Computed values

Within scalar-relativistic r2SCAN, an isolated system of one neutral krypton atom and one neutral cesium atom (lowest electronic state found, the interaction energy over the bare nuclei's repulsion) (remark: not checked against measurements) is found to have a V(r)/[Z₁Z₂e²/(4πε₀r)] at a separation of 2.2 Å of 0.000475, a V(r)/[Z₁Z₂e²/(4πε₀r)] at a separation of 2.4 Å of 0.000279, a V(r)/[Z₁Z₂e²/(4πε₀r)] at a separation of 2.6 Å of 0.000160, a V(r)/[Z₁Z₂e²/(4πε₀r)] at a separation of 2.8 Å of 8.99e-05, a V(r)/[Z₁Z₂e²/(4πε₀r)] at a separation of 3 Å of 4.94e-05 and a V(r)/[Z₁Z₂e²/(4πε₀r)] at a separation of 3.25 Å of 2.3e-05.
A Zn atom (neighbours O at 1.91, 1.94 and 2.03 Å; H at 1.64 Å; nearest metal Zn at 2.99 Å; 1.64 Å from the defect) at an O vacancy holding one H (charge -1; as H on metal; the missing O was bonded to 2 Ga and 2 Zn; nearest metals Ga at 1.3 Å, Zn at 1.8 Å, Zn at 2.1 Å, Zn at 3.2 Å and Zn at 3.4 Å) in Ga-Zn-O in the amorphous phase (Ga:Zn at. ratio 1:1) was studied in r2SCAN ΔSCF (remark: not checked against measurements; a learned potential made the glass; metals trap two of the electrons, and in HSE06 such forms are almost never as stable as charge +1; without the cell's charged background, about 0.2 eV higher per unit of positive charge), where its ΔBE(Zn 2p) relative to the Zn mean in the defect-free film equals -0.48 eV.
the reaction CH2C* → CH2* + C* on Ir(211) was studied in optB88-vdW//rev-vdW-DF2 (remark: the same calculation in rev-vdW-DF2 missed its lab check), where its forward barrier E_a,fwd, referenced to the adsorbed reactant equals 1.62 eV.
Within PBE0-D3(BJ)//ωB97X-D3(BJ), the reaction VO2Br(g) + e⁻ → VOBr⁻(g) + O(g) (remark: not checked against measurements) is found to have a thermochemical threshold at 0 K of 3.15 eV.
pyrrole adsorbed on fluorinated α-Al2O3(0001), with 15.3 bridging F per nm² (coverage 0.73 per nm², intact) was studied in r2SCAN+rVV10, where its Q_Bader(adsorbate), net equals 0.04 e and its vacuum level shift ΔE_vac due to adsorption equals 0.00 eV.
An In atom (bonded to 4 O and 1 H; to 5 O without the defect; 1.97 Å from the defect) at an O vacancy holding two H (charge +2; as one H on metal and a hydroxyl; the missing O was bonded to 2 In and 1 Zn; nearest metals In at 2.0 Å, In at 2.3 Å, Zn at 2.7 Å, Ga at 3.4 Å and Ga at 3.6 Å) in amorphous InGaZnO4 was studied in HSE06 on r2SCAN geometries (remark: such values missed their lab check, which had only other elements; a learned potential made the glass; the structure isn't a minimum in HSE06), where its ¹¹⁵In quadrupole coupling C_Q (eQV_zz/h) equals -238 MHz.
An O atom (bonded to 3 In and 1 Zn; 3.89 Å from the defect) at an O vacancy holding one H (charge +1; as H on metal; the missing O was bonded to 3 In and 1 Zn; nearest metals In at 2.1 Å, In at 2.3 Å, Zn at 2.4 Å, In at 2.7 Å and Zn at 3.1 Å) in a-InGaZnO (In:Ga:Zn = 4:2:3) was studied in HSE06 on r2SCAN geometries (remark: such values missed their lab check; a learned potential made the glass), where its ¹⁷O quadrupolar coupling constant C_Q equals -1.17 MHz.
Within DFT-r2SCAN, an In atom (bonded to 6 O; 3.24 Å from the defect) at interstitial H (charge -1; as a hydroxyl; nearest metals In at 2.6 Å, Ga at 2.7 Å, In at 2.7 Å, In at 2.7 Å and In at 2.8 Å) in amorphous In-Ga-Zn oxide (In:Ga:Zn = 10:1:1) (remark: not checked against measurements; a learned potential made the glass; it may ionize in a larger cell; metals trap two of the electrons, and in HSE06 such forms are almost never as stable as charge +1; without the cell's charged background, about 0.2 eV higher per unit of positive charge; with the core hole its sign may differ) is found to have an initial-state ΔBE(In 1s) vs. the In mean in the defect-free film of -0.32 eV and an initial-state contribution to the In 1s binding energy shift, referenced to the same atom with no defect present of 0.03 eV.
Within DFT-r2SCAN, interstitial H in amorphous In-Sn-Zn oxide (In:Sn:Zn = 3:1:2) (charge -1, as a hydroxyl whose O is bonded to Zn at 2.05 Å, Zn at 2.19 Å, In at 2.22 Å, In at 2.54 Å, with the next O 1.69 Å from H) (remark: a learned potential made the glass; this method's wavenumbers just missed their lab check) is found to have an ω(O-H), harmonic stretch of 3048 cm⁻¹, a r(O–H) of 0.996 Å and a q_Bader(H) of 0.61 e.
A Ga atom (bonded to 4 O at 1.85 to 1.88 Å) in amorphous In-Ga-Zn oxide (In:Ga:Zn = 3:1:2) (defect-free, quenched sample 1) was studied in r2SCAN with semicore states (remark: such values missed their lab check; a learned potential made the glass), where its C_Q (e²qQ/h) of ⁷¹Ga equals 15.5 MHz.
Within r2SCAN+rVV10, atomic Cl adsorbed on bare InAs(110) (coverage 0.64 per nm²) (remark: a self-trapped state could be lower; the gap nearly closes, so it's sensitive to the cell and method) is found to have a deformation energy of the substrate of 0.34 eV, an interaction energy of the deformed adsorbate and surface of -2.82 eV, a nonlocal dispersion contribution to the adsorption energy of -0.10 eV, a zero-point energy change upon adsorption (ΔZPE) of 0.02 eV and a largest harmonic wavenumber of the adsorbed species of 304 cm⁻¹.
Within r2SCAN+rVV10, the reaction SiH4(g) → SiH3* + H* (dissociative adsorption) at the two atoms of one dimer (bare Si and bare Si) on 2×1-reconstructed clean Si(001) (2.36 nm² cell) (remark: this method missed its lab check on barriers) is found to have an E_a from the adsorbed state of 0.23 eV, a ΔE‡ measured from the infinitely separated reactants of -0.18 eV and an activation energy of the reverse reaction of 2.04 eV.
Within DFT-r2SCAN, a vacancy of N in Si2N2O in Cmc21 (net spin 0 μB at charge +3 and 1 μB at charge +2) (remark: the same atoms are lower as another defect; one charge is never the lowest (negative U)) is found to have a configuration-coordinate difference ΔQ between the q = +3 and q = +2 equilibrium geometries of 5.85 amu^½ Å and a maximum displacement of any atom between the q = +3 and q = +2 geometries of 0.83 Å.
Within a collision-limit estimate on ωB97M(2)//PBE0-D3(BJ), the gas-phase reaction ReO3(OMe) → ReO3 + OMe (remark: not checked against measurements) is found to have a common logarithm of an upper bound on the high-pressure-limit rate constant in s⁻¹ at 200 °C of -25.8, a common logarithm of an upper bound on the high-pressure-limit rate constant in s⁻¹ at 300 °C of -18.1 and a common logarithm of an upper bound on the high-pressure-limit rate constant in s⁻¹ at 400 °C of -12.6.
the reaction Al(EtCp)Cl2* → AlCl2* + (EtCp)* on Al/Ni-terminated NiAl(110) was studied in harmonic transition-state theory on optB88-vdW//rev-vdW-DF2 (remark: the same calculation in rev-vdW-DF2 missed its lab check on barriers; the saddle has no imaginary mode on a rigid slab), where its log₁₀ of the forward rate constant k_f (s⁻¹) at 200 °C equals 7.2, its log₁₀ of the forward rate constant k_f (s⁻¹) at 300 °C equals 8.1, its log₁₀ of the forward rate constant k_f (s⁻¹) at 400 °C equals 8.7, its log10 of the site-normalized backward rate constant in s⁻¹ at unit coverages, 300 °C equals 10.2 and its log10 of the reaction probability per incident gas molecule at 300 °C equals 0.0.
Within HSE06//r2SCAN+rVV10, HCl-exposed hydroxylated m-HfO2(001) (starting surface 7.6 bridging OH/nm², HCl uptake 1.9 per nm²) (1.05 nm² cell) is found to have a vacuum-level shift ΔE_vac from the unmodified surface, with the slab-interior potential as reference of 0.46 eV.
interstitial O in amorphous In-Ga-Zn oxide (In:Ga:Zn = 3:1:1) (at a site where it rests at charge 0 as a peroxide ion, with O bonded to In at 2.23 Å, In at 2.26 Å, and O bonded to In at 2.08 Å, Ga at 2.14 Å) was studied in HSE06 (relaxed in HSE06) (remark: a learned potential made the glass; not checked against measurements, and a related check on crystals missed; one site in one model), where its effective correlation energy U equals -1.01 eV.
Within DFT-r2SCAN, an Al vacancy in cubic aluminium arsenide (in its lowest form at each charge) (remark: the same atoms are lower as another defect; the spin is unsure; not checked against measurements) is found to have a ΔV_rel (q = +1, E_F = E_V) of 1.4 Å^3, a relaxation volume (charge state +1, electron reservoir at the CBM) of -1.7 Å^3, a (dE_f/dε_∥)_min over orientations, (001) biaxial strain, tension positive, q = +1, E_F = E_VBM of -38 meV/%, a (dE_f/dε_∥)_max over orientations, (001) biaxial strain, tension positive, q = +1, E_F = E_VBM of 9 meV/%, a dE_f/dε for uniaxial stress ∥ [110] (ε > 0 in tension, q = +1, E_F = E_VBM, min. over orientations) of -19 meV/% and a strain coefficient of the formation energy (tension positive) for uniaxial loading along [110] with free lateral relaxation, most positive over orientations, charge +1, Fermi level at E_V of 4 meV/%.
BuNH2 adsorbed on 4H-SiC(0001), with one OH on each top Si atom (coverage 1.02 per nm², intact) was studied in r2SCAN+rVV10 (remark: an idealized termination), where its min. d(H···N), H-bond with surface O-H as the donor equals 1.55 Å.
The reaction O-H* + MoO2Cl2 → O-MoOCl2(OH)* on amorphous WO3 with 4.1 OH per nm² (a model of tungsten's native oxide) (1.46 nm² cell) was studied in rev-vdW-DF2//r2SCAN+rVV10 (remark: not checked against measurements; one patch of a glass that a learned potential made), where its reaction energy to the adsorbed products, relative to the separated reactants equals -0.65 eV.
Within r2SCAN+rVV10, P42/nmc HfO2 containing 12.5 cation% Y, 6.25 cation% Ti and compensating vacancies on 3.12% of O sites (stress-free, one quasi-random Hf26Y4Ti2O62 cell) (remark: the tetragonal cell is distorted, and is tetragonal only on average) is found to have a mean Y charge state from Bader partitioning, positive for electron loss of 2.26 e, a mean Hf charge state from Bader partitioning, positive for electron loss of 2.73 e, a mean Ti charge state from Bader partitioning, positive for electron loss of 2.34 e and a mean O charge state from Bader partitioning, positive for electron loss of -1.37 e.
The reaction Si-O + HBr → Si-Br + H-O of one molecule with one Si-O bond in phosphosilicate glass (PSG) with P:Si = 1:8 (Si32P4O74 model) (at one 1.61 Å bond picked as typical, with the attacked Si bonded to 4 O, and the leaving O to 2 Si at an angle of 162° to the bond) was studied in transition-state theory on r2SCAN+rVV10 (remark: not checked against measurements; the glass is a bond-switching model; may be several orders of magnitude too high; the attacked bond doesn't fully break; no tunnelling or back reaction), where its log10 of the reaction rate constant k in s⁻¹ at 25 °C, starting from the molecular precursor state beside the bond equals -24.6 and its log10 of the number of reactions per bond per second at 25 °C when equilibrated with the gas at 1 bar equals -26.1.
dissociative electron attachment to gas-phase NiI(NH2) yielding I⁻ and Ni(NH2) was studied in r2SCAN-D4//ωB97X-D3(BJ) (remark: not checked against measurements), where its thermochemical threshold at 0 K equals 0.23 eV.
Within scalar-relativistic r2SCAN, an isolated system of one neutral magnesium atom and one neutral technetium atom (lowest electronic state found, head-on collision, by centre-of-mass energy) (remark: not checked against measurements; r2SCAN's free Tc atom has a configuration that isn't the lowest in CCSD(T)) is found to have a minimum approach distance at an energy of 1 eV of 1.983 Å, a minimum approach distance at an energy of 3 eV of 1.796 Å, a minimum approach distance at an energy of 10 eV of 1.533 Å, a minimum approach distance at an energy of 30 eV of 1.269 Å and a minimum approach distance at an energy of 100 eV of 0.987 Å.
Within harmonic transition-state theory on optB88-vdW//rev-vdW-DF2, the reaction acac* → CH3CCHC(CH3)O* + O* on Co/Si-terminated CoSi(100) (acac: acetylacetonate) (remark: the same calculation in rev-vdW-DF2 missed its lab check on barriers; the barrier may be too low, as DFT didn't follow the whole path) is found to have a log₁₀ of the forward rate constant k_f (s⁻¹) at 200 °C of 3.4, a log₁₀ of the forward rate constant k_f (s⁻¹) at 300 °C of 4.9, a log₁₀ of the forward rate constant k_f (s⁻¹) at 400 °C of 6.0 and a log10 of the site-normalized backward rate constant in s⁻¹ at unit coverages, 300 °C of 4.9.
gaseous RuF2(CO)4⁻ (doublet, in loosely held pieces, anion of: tetracarbonyldifluororuthenium) was studied in ωB97X-D3(BJ), where its vibrational zero-point energy equals 0.928 eV.
Within scalar-relativistic CCSD(T), an isolated system of one neutral fluorine atom and one neutral chromium atom (lowest electronic state found, head-on collision, by centre-of-mass energy) (remark: not checked against measurements) is found to have a minimum approach distance at an energy of 1 eV of 1.329 Å, a minimum approach distance at an energy of 3 eV of 1.282 Å, a minimum approach distance at an energy of 10 eV of 1.171 Å, a minimum approach distance at an energy of 30 eV of 0.992 Å, a minimum approach distance at an energy of 100 eV of 0.754 Å and a minimum approach distance at an energy of 300 eV of 0.566 Å.
Within DFT-r2SCAN, a Si dangling bond (backed by three C) near the interface of SiO2 on 4H-SiC(11-20) (0.8 Å into the 4H-SiC from interface 2, Fermi level at the VBM of 4H-SiC, against H2 molecules) (remark: one site in one model; not checked against measurements) is found to have a formation energy relative to the H-passivated site (q = +1) of 0.12 eV, a formation energy relative to the H-passivated site (q = 0) of 1.36 eV and a formation energy relative to the H-passivated site (q = -1) of 3.93 eV.
Within DFT-r2SCAN, a Ga atom (bonded to 5 O; 2.69 Å from the defect) at interstitial H (charge -1; as H on metal; nearest metals Ga at 1.7 Å, Ga at 2.0 Å, Ga at 2.2 Å, Ga at 2.7 Å and Ga at 2.9 Å) in Ga-Zn-O in the amorphous phase (Ga:Zn at. ratio 5:1) (remark: not checked against measurements; a learned potential made the glass; usually not the lowest form at this charge; without the cell's charged background, about 0.2 eV higher per unit of positive charge; with the core hole its sign may differ) is found to have an initial-state ΔBE(Ga 1s) vs. the Ga mean in the defect-free film of -0.16 eV and an initial-state contribution to the Ga 1s binding energy shift, referenced to the same atom with no defect present of -0.18 eV.
the gas-phase reaction SiCl(CH3)3 + Si(NH2)(OSiH3)3 → Si(CH3)3(NH2) + SiCl(OSiH3)3 (second reactant: a molecular model of an amino group on oxide; surface modeled: silicon oxynitride) was studied in ωB97X-D3(BJ), where its TS entropy at 298 K and 1 bar relative to separated reactants (singlet pathway, step 1 of 2) equals -231.5 J/(mol K) and its zero-point energy contribution to the transition-state enthalpy relative to the separated reactants (singlet pathway, step 1 of 2) equals 13.8 kJ/mol.
Within HSE06-D3(BJ)//r2SCAN+rVV10, the reaction Zr* + 4 F* + H(Me2amd)(g) → Zr vacancy + ZrF3(Me2amd)(g) + HF(g) (Me2amd = N,N'-dimethylacetamidinate) at a top Zr atom (originally bonded to already come out onto the surface, 6.4 Å from its site, and has 6 F) on F-covered monoclinic ZrO2(-111), 18.0 F atoms/nm² (in a rebuilt form of the surface, 1.33 nm² cell) (remark: r2SCAN+rVV10 missed its lab check on which materials etch; the surface has many rebuilt forms, and lower ones may exist; the surface is metastable, as it has a lower form) is found to have a total reaction energy per atom removed of 2.69 eV.
An oxygen–gallium divacancy in beta-gallia in C2/m (charge -1, on the Ga site with 4 O at 1.84 to 1.87 Å, the Ga site with 4 O at 1.84 to 1.87 Å, the O site with 3 Ga at 1.84 to 1.94 Å and the Ga site with 4 O at 1.84 to 1.87 Å) was studied in DFT-r2SCAN, where its Bader atomic charge at a single Ga site (distance to defect centre: 0.9 Å) equals 2.00 e, its average Bader charge of 3 O atoms 1.6 Å from the defect center equals -1.32 e, its Bader atomic charge at a single Ga site (distance to defect centre: 2.4 Å) equals 1.96 e, its Bader atomic charge at a single O site (distance to defect centre: 2.5 Å) equals -1.29 e, its average Bader charge of 2 O atoms 2.6 Å from the defect center equals -1.30 e and its Bader atomic charge at a single O site (distance to defect centre: 2.7 Å) equals -1.32 e.